- PtPd2 (Immm): PET-OMat-S (machine-learned potential) volume 15.3 Å³/atom
- Al2In2BAs5 (Cm), biaxial ε∥ = -3%, (001) plane: PET-OMat-S+D3(BJ) (machine-learned potential) energy relative to the unstrained cell 14.92 meV/atom, mean in-plane stress, positive in tension -3.617 GPa
- InNiCu2 (F-43m): PBE density of states within about 0.2 eV of the Fermi level 0.434 states/eV per atom, mean Fermi velocity 8.066 10⁵ m/s, elastic constant C11 125.7 GPa, elastic constant C12 126.3 GPa, elastic constant C44 68.52 GPa
- ordered W0.75Mo0.25O3 (Cm), ε = +2.4% along [100], all other strain components zero: HSE06@PBE theoretical smallest direct gap 3.007 eV
- ordered Sc0.25Ga0.5Al0.25N (P-42m): PBE+rVV10L theoretical band gap 2.40 eV
- Al3CoPtIr (P4mm): MS2 (remark: doubtful: the average over energy may be far from the value at the Fermi level itself, and can even change the other way) density of states within about 0.2 eV of the Fermi level 0.301 states/eV per atom
- MoSSe (P-6m2), -1.5% [11-20] uniaxial strain: PBE (remark: doubtful) electron effective mass 0.54 m_e
- AlGaInP3 (P3m1): LDA (remark: without LO-TO splitting) highest zone-center phonon 438 cm-1
- ordered GeS0.2Se0.4Te0.4 (Cm): HSE06@PBE theoretical smallest direct gap 0.516 eV
- BeMgSe2 (P63mc): PBE static dielectric constant 8.3
- SnMnSe3 (R3), alternating spin-up and spin-down (0001) planes: PBEsol density of states within about 0.2 eV of the Fermi level 0.415 states/eV per atom, spin polarisation near the Fermi level -31.34 %, largest spin moment on one atom 3.959 μB
- IrCoGeSi (Pmn21): r²SCAN density of states within about 0.2 eV of the Fermi level 0.464 states/eV per atom
- CaP6 (Pm-3m): r²SCAN density of states within about 0.2 eV of the Fermi level 0.401 states/eV per atom
- monoclinic WO3 (P21/c), -2.4% biaxial strain in the (100) plane: PBEsol energy relative to the unstrained cell 5.516 meV/atom, mean in-plane stress, positive in tension -2.413 GPa
- HfZrO4 (Pmn21): PBEsol volume 12.5 Å³/atom
- Pb2BaC2O6F2 (R-3m), biaxial ε∥ = -2.25%, (10-10) plane: HSE06@PBE theoretical band gap 5.17 eV